Computed values

* TaPdSi in Pnma: DFT-r2SCAN computed band-gap energy 0.00 eV
* arsenopyrite-type RhP2 in P21/c: DFT-r2SCAN average volume per atom 15.1 A^3/atom
* ZnPtF6 in R-3: DFT-r2SCAN high-frequency dielectric constant ε∞ (r2SCAN) 3.02
* PbBPO5 in P3121, (11-20) surface: DFT-r2SCAN surface formation energy 0.47 J/m^2
* Ca11Au4In9 in Cmmm: DFT-r2SCAN computed band-gap energy 0.00 eV
* (1 5 1)-oriented Y2NiIn2Sn4 surface in Cmmm, treated as non-magnetic: DFT-r2SCAN work function Φ 4.01 eV
* SmNi2As2 in I4/mmm, (103) surface, no spin: DFT-r2SCAN surface formation energy 0.71 J/m^2
* lithiotantite (LiTa3O8): DD-r²SCANH with spin-orbit coupling DD-r2SCANH minimum direct gap minus fundamental gap 0.07 eV